Simulation summary

fluorinated wurtzite ZnO(10-10), with 11.9 F per nm², reaction Zn* + NH3(g) → Zn(NH3)* at a top Zn atom (originally bonded to 4 F and 1 O), 1.34 nm² cell | HSE06-D3(BJ)//r²SCAN+rVV10 (remark: not checked against measurements; the surface is metastable, as it has a lower form) | reaction energy of the ligand's uptake -1.03 eV
HfF4(100), reaction Hf* + F* + Ga(NMe2)3(g) → Hf(NMe2)* + GaF(NMe2)2(g) at a top Hf atom (originally bonded to 6 F), 1.52 nm² cell | rev-vdW-DF2//r²SCAN+rVV10 (remark: not checked against measurements) | reaction energy of the ligand's uptake 0.01 eV
HfF4(100), reaction Hf(NMe2)2* + F* + HNMe2(g) → Hf(NMe2)3* + HF(g) at a top Hf atom (originally bonded to 6 F), 1.52 nm² cell | RPBE//r²SCAN+rVV10 (remark: not checked against measurements; a state may be metastable) | reaction energy of the ligand's uptake 2.83 eV
InF3 (01-12) surface, reaction InI2* + F* + SiI4(g) → InI3* + SiFI3(g) at a top In atom (originally bonded to 6 F), 1.17 nm² supercell | RPBE//r²SCAN+rVV10 (remark: not checked against measurements; a state may be metastable) | reaction energy of the ligand's uptake 0.06 eV
fluorinated β-Ga2O3(010), with 11.6 F per nm², reaction Ga(acac)2* + F* + Hacac(g) → Ga(acac)3* + HF(g) at a top Ga atom (originally bonded to 3 F and 2 O), 1.37 nm² cell | rev-vdW-DF2//r²SCAN+rVV10 (remark: not checked against measurements; a state may be metastable; crowded by its periodic images; the surface is metastable, as it has a lower form) | reaction energy of the ligand's uptake 0.74 eV
Cu(111) (one adatom), reaction Cu(HCOO)* + HCOOH(g) → Cu(HCOO)2* + 0.5 H2(g) at the added Cu atom (originally bonded to 3 Cu), 1.37 nm² supercell | rev-vdW-DF2//r²SCAN+rVV10 (remark: not checked against measurements; a state may be metastable) | reaction energy of the ligand's uptake -0.59 eV
LaF3 (0001) surface, reaction LaI2* + F* + HI(g) → LaI3* + HF(g) at a top La atom (originally bonded to 9 F), 1.33 nm² supercell | RPBE//r²SCAN+rVV10 (remark: not checked against measurements) | reaction energy of the ligand's uptake 0.28 eV
fluorinated α-Al2O3(0001) with 10.2 F/nm², reaction AlCl2* + F* + HCl(g) → AlCl3* + HF(g) at a top Al atom (originally bonded to 3 F and 3 O), rebuilt surface structure, A_cell = 1.37 nm² | ωB97M-V//r²SCAN+rVV10 (remark: not checked against measurements; a state may be metastable; the starting site has a lower form; the surface has many rebuilt forms, and lower ones may exist) | reaction energy of the ligand's uptake 0.56 eV
β-ZrF4(100) with one added ZrF4 unit, reaction Zr* + PMe3(g) → Zr(PMe3)* at the added Zr atom (originally bonded to 6 F), 1.54 nm² cell | rev-vdW-DF2//r²SCAN+rVV10 (remark: not checked against measurements; a state may be metastable) | reaction energy of the ligand's uptake -1.30 eV
F-covered monoclinic HfO2(-111), 18.3 F atoms/nm², reaction Hf(OCH3)3* + F* + Si(CH3)3(OCH3)(g) → Hf(OCH3)4* + SiF(CH3)3(g) at a top Hf atom (originally bonded to already come out onto the surface, 6.3 Å from its site, and has 6 F), rebuilt surface structure, A_cell = 1.31 nm² | r²SCAN+rVV10 (remark: not checked against measurements; includes a rearrangement of the surface; the surface has many rebuilt forms, and lower ones may exist; the surface is metastable, as it has a lower form) | reaction energy of the ligand's uptake -0.33 eV
amorphous HfO2 with 6.7 F per nm², reaction Hf(acac)* + F* + Hacac(g) → Hf(acac)2* + HF(g) at a top Hf atom (originally bonded to 5 F and 1 O), 1.19 nm² cell | HSE06-D3(BJ)//r²SCAN+rVV10 (remark: not checked against measurements; a state may be metastable; crowded by its periodic images; one patch of a glass that a learned potential made; the surface is metastable, as it has a lower form) | reaction energy of the ligand's uptake -0.23 eV
pristine Cr2O3(01-12) surface, reaction Cr(hfac)* + Hhfac(g) → Cr(hfac)2* + H* (on O) at a top Cr atom (originally bonded to 5 O), 1.32 nm² supercell | r²SCAN+rVV10 (remark: not checked against measurements; a state may be metastable; crowded by its periodic images) | reaction energy of the ligand's uptake -2.25 eV
YF3 (010) surface, reaction Y* + F* + Hacac(g) → Y(acac)* + HF(g) at a top Y atom (originally bonded to 8 F), 1.66 nm² supercell | r²SCAN+rVV10 (remark: not checked against measurements) | reaction energy of the ligand's uptake -0.08 eV
FeCl2 (10-14) surface, reaction Fe(PMe3)* + PMe3(g) → Fe(PMe3)2* at a top Fe atom (originally bonded to 5 Cl), 1.50 nm² supercell | rev-vdW-DF2//r²SCAN+rVV10 (remark: not checked against measurements; its electronic state is in doubt) | reaction energy of the ligand's uptake -0.67 eV
a-AlF3, reaction Al(acac)* + F* + Sn(acac)2(g) → Al(acac)2* + SnF(acac)(g) at a top Al atom (originally bonded to 5 F), 1.39 nm² supercell | ωB97M-V//r²SCAN+rVV10 (remark: not checked against measurements; crowded by its periodic images; one site of one small amorphous model) | reaction energy of the ligand's uptake -0.86 eV
NiCl2 (10-14) surface, reaction NiI* + Cl* + HI(g) → NiI2* + HCl(g) at a top Ni atom (originally bonded to 5 Cl), 1.44 nm² supercell | r²SCAN+rVV10 (remark: not checked against measurements) | reaction energy of the ligand's uptake -0.11 eV